Calculated properties

According to hybrid DFT (HSE06), the (B_Al–Sc_Al) defect complex in AlN (lowest-energy configuration for each charge state) (remark: not checked against measurements) has a change in formation energy at a hydrostatic volume change of -1.5% (charge 0) of -71 meV, a change in formation energy at a hydrostatic volume change of +1.5% (charge 0) of 68 meV, a change in formation energy at -2% biaxial strain in the (001) plane (charge 0) of -66 meV, a change in formation energy at +2% biaxial strain in the (001) plane (charge 0) of 16 meV, a change in formation energy at -1% strain under uniaxial stress along [100] in the most favourable orientation (charge 0) of -20 meV and a change in formation energy at +1% strain under uniaxial stress along [100] in the most favourable orientation (charge 0) of -12 meV.
At the PBEsol on r2SCAN geometries level, the recoil ejection of F from the surface of aminated monoclinic HfO2(001), with 3.8 bridging NH2 and 3.8 bridging OH per nm², then modified (added HF: 0.9 per nm²) (T = 0 K, cell area A = 1.06 nm², outward recoil ⊥ surface, F bound to 2 substrate Hf atoms, height −1.60 Å relative to the topmost atom) (remark: not checked against measurements) shows a frozen-atom removal energy (to take neutral F far away with every atom frozen) of 7.65 eV.